First-principles data

We ran DFT (r2SCAN) on wz-GaN:Ca,Hf with 4.17% Ca and 4.17% Hf as percentages of all cation sites (stress-free, one quasi-random Ga44Ca2Hf2N48 cell) (remark: not checked against measurements) and found that its electromechanical coupling coefficient k_t² is 2.5 %.

We ran DFT (r2SCAN) on the Rh self-interstitial in rhodium silicide RhSi [P213, cubic] (remark: not checked against measurements) and found that its migration volume is -0.7 Å³, its attempt frequency from Vineyard theory is 80 THz and its absolute value of the saddle-point imaginary phonon frequency is 1.7 THz.

When the reaction [C4H9O3P]H* + HfCl4 → [C4H9O3P]HfCl3* + HCl at a full inhibitor layer of butylphosphonic acid (bound by BuPO3H2 + OH* → PC4H10O3* + H2O; 3.4 per nm²), less one molecule per cell, on amorphous MoO3 with an OH density of 4.1 nm⁻², as a model of native Mo oxide (1.46 nm² cell, gas at 10 Pa) is calculated with transition-state theory on optB88-vdW//r2SCAN+rVV10 (remark: not checked against measurements; a structure isn't fully relaxed; from a constrained structure, not a true saddle; one patch of a glass that a learned potential made; the reference layer relaxed to a lower form; with estimated vibrations), the log10 k_fwd (k_fwd in s⁻¹, adsorbed reactant) at 250 °C is 7.2.

When the polar Pca2₁ phase of ZrO2 with 3.12 cat.% Sr and compensating vacancies on 1.56% of O sites ((111) film at -2% biaxial strain, one quasi-random Zr31SrO63 cell, lowest unconstrained path found for polarization reversal in 32 formula units) is calculated with DFT (PBEsol) (remark: not checked against measurements), the ferroelectric switching barrier is 23.8 meV per formula unit.

When a surface Cu atom (bonded to 8 Cu, and to O of the adsorbate; 0.1 Å above the adsorbate-free surface's top heavy atom; one of 3 alike) beside reacted MoO2Cl2 (split into ClMoO2 (on Cu) and Cl (on Cu)) on bare Cu(100) (coverage 0.99 per nm²) is calculated with r2SCAN on r2SCAN+rVV10 geometries (remark: other products may be lower), the Bader charge on Cu in the ground state is 0.15 e, the Bader charge of Cu with the core hole (hole charge included) is 0.64 e and the range (max − min) of Cu 2p3/2 shifts over like atoms in the initial-state approximation is 0.39 eV.

We ran RPBE//rev-vdW-DF2 on the reaction 12/7 Ni2Si(s) + Ni(EtCp)2(g) → 1/7 Ni31Si12(s) + 19/2 C(s) + 9/2 CH4(g) (remark: this method missed its lab check, putting depositions too far uphill) and found that its reaction energy (electronic) is -5.02 eV, its ΔG_rxn (200 °C, each gas at 1 bar) is -7.09 eV, its ΔG_rxn (300 °C, each gas at 1 bar) is -7.47 eV and its ΔG_rxn (400 °C, each gas at 1 bar) is -7.82 eV.

We ran r2SCAN+rVV10 on the reaction Si-H* + HfBr4 → Si-HfBr3* + HBr (ligand exchange on a hydrogen-ended surface) on Si(100)-(2×1), with one H on each dimer atom (1.18 nm² cell) (remark: not checked against measurements) and found that its activation energy from the adsorbed state is 1.73 eV, its TS energy vs. separated reactants is 1.27 eV, its reverse reaction barrier relative to the adsorbed product state is 0.24 eV and its energetic span of the reaction path, desorption included (largest rise from any state to a later one) is 1.87 eV.

We ran r2SCAN on r2SCAN+rVV10 geometries on an O atom (bonded to C and Hf, and to Mo of the surface) of intact adsorbed Hf(OMe)4 on Mo(110)-(2×1)-O (θ = 1/2, 3-fold hollow sites) (coverage 0.89 per nm²) and found that its Bader charge on O in the ground state is -1.21 e, its Bader charge of O with the core hole (hole charge included) is -0.74 e and its adsorbate's uptake of Bader electrons in response to core ionisation (overstates the charge transfer) is 0.38.

When thermal ALD of CoSi on Co/Si-terminated CoSi(100) using Co(CO)3(NO), SiCl4 and H2 in sequence (doses: 10 Pa for 2 s then 100 Pa for 10 s then 100 Pa for 10 s, with 5 s purges) is calculated with a mean-field microkinetic model on optB88-vdW//rev-vdW-DF2 (worse than guessing on published processes) (remark: this model missed its lab check; growth from the precursor alone may be false; the model has no sink for the precursor's carbon, so any that stays limits growth; saturation is unsure, as dense layers rebuild the surface; no growth of CoSi, with solid SiO2 favoured; that may be false, as this functional puts deposition too far uphill), the net Co gain per ALD cycle at a substrate temperature of 100 °C is 0.00 atoms/nm² and the net Si gain per ALD cycle at a substrate temperature of 100 °C is 0.00 atoms/nm².

We ran PBE0-D3(BJ)/SMD//B3LYP-D4 on the transformation of H2O plus SiF(OH)2(NHSiH3) into SiH3(NH2) plus SiF(OH)3 under aqueous conditions (undissociated molecules at 1 mol/L in pure water, no explicit solvent) (remark: checked against only a few measurements) and found that its ΔG_rxn at 25 °C is -33.5 kJ mol⁻¹.

We ran DFT (r2SCAN) on oxygen-deficient antipolar Pbca ZrO2 with cation fractions of 6.25% La and 6.25% Y compensated by vacancies at 3.12% of the oxygen positions (stress-free, one quasi-random Zr28La2Y2O62 cell) (remark: not checked against measurements) and found that its shortest pseudocubic lattice parameter is 5.150 Å, its intermediate pseudocubic lattice constant is 5.164 Å and its longest pseudocubic axis is 5.276 Å.

When the isolated neutral I–Lu diatomic system (lowest electronic state found, spin-unrestricted) is calculated with scalar-relativistic r2SCAN, the excess of α over β electrons at an interatomic distance of 0.45 Å is 2, the excess of α over β electrons at an interatomic distance of 0.5 Å is 0.00, the excess of α over β electrons at an interatomic distance of 0.6 Å is 0.00, the excess of α over β electrons at an interatomic distance of 0.7 Å is 0.00, the excess of α over β electrons at an interatomic distance of 0.8 Å is 0.00 and the excess of α over β electrons at an interatomic distance of 0.9 Å is 0.00.